gaseous tris(acetylacetonato)gallium (Ga(acac)3), C atom (bonded to O and 2 C; one of 6 alike), molecule in isolation by RPBE ΔSCF on r2SCAN+rVV10 geometries (remark: its lab check passed, but lacked some of these elements) => binding energy Eb of the carbon 1s level with respect to the vacuum level on a scale anchored to one measured peak 291.89 eV, ΔBE(C 1s) vs. gas-phase CH4 (reference C bonded to 4 H) 1.05 eV
wurtzite AlN with Sc on 8.33% of the cation sites, (0001) film at -3% biaxial strain, one quasi-random Al44Sc4N48 cell by PBEsol (remark: not checked against measurements) => c-axis longitudinal acoustic velocity with piezoelectric stiffening 10.86 km/s
gaseous Zr(C7H14NO)4 (C7H14NO has SMILES CC(C)N=C([O-])C(C)C), from the crystal with space group P-1, 4 formula units per primitive cell by rev-vdW-DF2 => dipole moment μ 0.36 D, d_avg(Zr–O) 2.224 Å, d_avg(Zr–N) 2.296 Å
zinc-blende InP, Sb incorporated on the In sublattice (SbIn), q = +1, spin S = 1/2 by r²SCAN => shortest Sb–P interatomic distance 2.62 Å, k_stretch(Sb–P) for the nearest P 4.5 eV/Å², distance from Sb to each of its 2nd to 4th closest P neighbours 2.63 Å, radial force constant kr between Sb and each of the 2nd to 4th closest neighbouring P atoms 3.9 eV/Å²